DFT results

dielectric-dependent range-separated hybrid r2SCAN gives S-site NH2 substitutional in a freestanding trigonal-prismatic (2H) MoS2 monolayer a charge state with the lowest formation energy at midgap E_F of 0.00 e, a most positive stable charge state of 1 e and a stable charge state, min. of -1 e. hybrid DFT (HSE06) gives interstitial Mn inside the layer in free-standing monolayer 2H-WS2 a charge state with the lowest formation energy at midgap E_F of 1 e, a most positive stable charge state of 1 e and a stable charge state, min. of -1 e.